According to one-shot HSE06 on r2SCAN+rVV10 orbitals and geometries, a free-standing (011) film of 8 cation layers cut from polar orthorhombic (Pca21) ZrO2 (polar axis c, with 3 × (O replaced by 2 F) on each face per 38 Å² cell) (remark: not checked against measurements; the k-mesh can miss a band edge) has an IP of the P+ surface of 8.85 eV, an IP (P⁻ surface) of 10.58 eV, an electron affinity (positive polarization face) of 3.67 eV, an electron affinity of the negative polar surface of 5.40 eV and a calculated energy band gap (counting any surface states) of 5.18 eV.
According to HSE06 on r2SCAN+rVV10 geometries, a freestanding (011)-oriented HfO2 thin film 4 cation layers thick, cut from the ferroelectric orthorhombic Pca2_1 phase (1×2 slab, polar c axis, 1 extra O²⁻ on the as-cut positive face and as many missing from the as-cut negative face per 74 Å² cell) (remark: not checked against measurements; the film left that phase as it relaxed, and what it became depends on the search; the k-mesh can miss a band edge) has an IP of the P+ surface of 7.31 eV, an IP (P⁻ surface) of 6.46 eV, an electron affinity (positive polarization face) of 2.46 eV, an electron affinity of the negative polar surface of 1.60 eV and a calculated energy band gap (counting any surface states) of 4.85 eV.
At the one-shot HSE06 on r2SCAN+rVV10 orbitals and geometries level, an isolated slab with 5 metal-atom layers built from bulk antipolar Pbca Hf0.5Zr0.5O2 in the (100) orientation (pristine surface, alternating planes of hafnium and zirconium, indexed using lattice parameters 10.0, 5.2 and 5.1 Å) (remark: not checked against measurements; the k-mesh can miss a band edge) shows an ionization potential (IP) at the face with the higher vacuum level of 8.22 eV, an ionization energy (IE) on the side with the lower vacuum energy of 7.93 eV, an electron affinity Eea of the termination with the higher vacuum energy of 3.08 eV, an electron affinity χ at the face with the lower vacuum level of 2.80 eV and a calculated energy band gap (counting any surface states) of 5.13 eV.